{"compound": "Ti8CO4", "space_group": "P-4m2, No. 115", "system": "neutral titanium vacancy (V_Ti) (next to 3 O), 26-atom simulation cell", "method": "MS-PBEl", "density of states within about 0.4 eV of the Fermi level [states/eV per atom]": 0.603}
{"compound": "Y2TeSe", "space_group": "P63/mmc, No. 194", "method": "HISS", "density of states within about 0.4 eV of the Fermi level [states/eV per atom]": 0.291}
{"compound": "Hf5Pt3", "space_group": "I4/mcm, No. 140", "method": "r2SCAN", "density of states within about 0.4 eV of the Fermi level [states/eV per atom]": 0.959}
{"compound": "PdMoP2", "space_group": "P63/mmc, No. 194", "system": "neutral palladium-on-molybdenum antisite defect (Pd_Mo), 32-atom simulation cell", "method": "vdW-DF-cx", "density of states within about 0.4 eV of the Fermi level [states/eV per atom]": 0.402}
{"compound": "NaTi5Se8", "space_group": "C2/m", "system": "neutral Na interstitial, 28-atom cell", "method": "r2SCAN", "density of states within about 0.4 eV of the Fermi level [states/eV per atom]": 0.651}
{"compound": "NbAu2", "space_group": "P6/mmm, No. 191", "system": "chromium-for-niobium substitution (Cr_Nb), 1/9 substitution", "method": "MVS", "density of states within about 0.4 eV of the Fermi level [states/eV per atom]": 0.422, "spin polarisation near the Fermi level [%]": 11.36, "net spin moment of the cell [μB]": 3.174, "largest spin moment on one atom [μB]": 3.823}
{"compound": "Ta3Si5C8", "space_group": "Pm, No. 6", "method": "PBEsol", "density of states within about 0.4 eV of the Fermi level [states/eV per atom]": 0.351}
{"compound": "Ta2CrB2", "space_group": "P4/mbm", "method": "rMS-RPBEl", "density of states within about 0.4 eV of the Fermi level [states/eV per atom]": 0.277}
{"compound": "Ba2CaPt7Al2", "space_group": "C2/m, No. 12", "method": "PBEsol", "density of states within about 0.4 eV of the Fermi level [states/eV per atom]": 0.390}
{"compound": "Sc4PtCu2Ga", "space_group": "R-3m, No. 166", "system": "tungsten-for-scandium substitution (W_Sc) (14-fold site), 1/16 substitution", "method": "MS-B86bl", "density of states within about 0.4 eV of the Fermi level [states/eV per atom]": 0.639}
{"compound": "Ti3VWC5", "space_group": "R3m, No. 160", "system": "neutral vanadium vacancy (Vac_V), 40-atom simulation cell", "method": "PBEsol", "density of states within about 0.4 eV of the Fermi level [states/eV per atom]": 0.294}
{"compound": "ZrNbNiP", "space_group": "P21/m, No. 11", "system": "neutral nickel-on-zirconium antisite defect (Ni_Zr), 32-atom simulation cell", "method": "BEEF-vdW", "density of states within about 0.4 eV of the Fermi level [states/eV per atom]": 0.746}
{"compound": "PtPd3", "space_group": "P-6m2", "system": "Au substituting for Pt, 25% Au", "method": "WC", "density of states within about 0.4 eV of the Fermi level [states/eV per atom]": 1.687}
{"compound": "MnFePt4Ga2", "space_group": "P4/mmm, No. 123", "method": "PBEsol", "density of states within about 0.4 eV of the Fermi level [states/eV per atom]": 0.595, "spin polarisation near the Fermi level [%]": -53.10, "largest spin moment on one atom [μB]": 3.686}
{"compound": "Mg5RhHg", "space_group": "C2/m, No. 12", "method": "SOGGA", "density of states within about 0.4 eV of the Fermi level [states/eV per atom]": 0.430}
{"compound": "Sr2Au4AlSn3", "space_group": "P-4m2, No. 115", "method": "optB88-vdW", "density of states within about 0.4 eV of the Fermi level [states/eV per atom]": 0.413}
{"compound": "BaSbAs2", "space_group": "C2/m, No. 12", "system": "neutral barium vacancy (V_Ba), 32-atom simulation cell", "method": "HSE06", "density of states within about 0.4 eV of the Fermi level [states/eV per atom]": 0.245}
{"compound": "HfPd9Sn2", "space_group": "P4/mmm, No. 123", "system": "neutral hafnium-on-palladium antisite defect (Hf_Pd) (site 1 of 4), 24-atom simulation cell", "method": "PBEsol", "density of states within about 0.4 eV of the Fermi level [states/eV per atom]": 0.429}
{"compound": "C11b Ti2Pd", "system": "tungsten-for-palladium substitution (W_Pd), W doping level: 11.1%", "method": "HSE06", "density of states within about 0.4 eV of the Fermi level [states/eV per atom]": 0.518}
{"compound": "Ca2MnNi4Ge3", "space_group": "C222, No. 21", "system": "strontium-for-calcium substitution (Sr_Ca), 1/6 substitution", "method": "r2SCAN", "remark": "not the ground state", "density of states within about 0.4 eV of the Fermi level [states/eV per atom]": 0.622, "spin polarisation near the Fermi level [%]": 0.75, "net spin moment of the cell [μB]": 12.07, "largest spin moment on one atom [μB]": 3.902}
{"compound": "Ti2C", "space_group": "P-3m1, No. 164", "system": "neutral carbon vacancy (V_C), 27-atom simulation cell", "method": "r2SCAN+rVV10", "density of states within about 0.4 eV of the Fermi level [states/eV per atom]": 0.839}
{"compound": "MoAl5", "space_group": "R-3c, No. 167", "system": "nickel-for-aluminum substitution (Ni_Al) (next to 9 Al and 3 Mo), 1/40 substitution", "method": "OFR2", "density of states within about 0.4 eV of the Fermi level [states/eV per atom]": 0.244}
{"compound": "WMn2", "space_group": "P63/mmc, No. 194", "system": "magnesium-for-manganese substitution (Mg_Mn) (site 1 of 2), 1/24 substitution", "method": "LDA", "density of states within about 0.4 eV of the Fermi level [states/eV per atom]": 1.286}
{"compound": "ZrRhNiIn", "space_group": "F-43m, No. 216", "method": "vdW-DF3-opt2", "density of states within about 0.4 eV of the Fermi level [states/eV per atom]": 0.792}